First-principles data

r2SCAN on HSE06 geometries run on HfZrO4 (Pc), vacancy of Hf next to a vacancy of O, polar orthorhombic phase, Hf and Zr in alternate (001) planes, charge -1, spin 1/2, on the O site with 2 Hf and 1 Zr at a mean 2.11 Å, about C1 symmetry, nucleus: Zr with 7 O at 2.10 to 2.25 Å, 2.1 Å from the atom with the most spin (remark: this charge is never the stable one; the isotropic part is numerically unsure by about 3 MHz; the isotropic part lacks core polarization; in a test radical the isotropic part was over 25% off the all-electron value) finished: isotropic ⁹¹Zr hyperfine coupling a = 9.26 MHz